Calculated properties

At the r2SCAN meta-GGA level, a (100)-oriented film of CoPt2Ni (about 9 Å thick ({110} on the underlying tetragonal axes), with Pd for the outermost Pt) shows a net magnetization of 0.97 μB/atom.
According to DFT (PBEsol), PtNiAl2 (No. 225) (remark: without LO-TO splitting) has a highest-frequency Γ mode without LO–TO splitting of 320 cm-1.
According to r2SCAN meta-GGA, Ge replacing Pb (site 1 of 3) in MgPb3Sn2S6 (No. 156) (1 in 9) has a lattice parameter a of 4.078 angstrom, a c of 20.45 angstrom, a ⟨dNN⟩ (dopant site, 6-fold coordination) of 2.880 angstrom and a relative variation of the volume per atom of 0.257 %.
At the r2SCAN meta-GGA level, a neutral Sb vacancy (4-fold site) in Ba3Mg2Cu2Sb4 (P-3m1) (44-atom cell, from the pure elements) shows an E_form of 3.62 eV.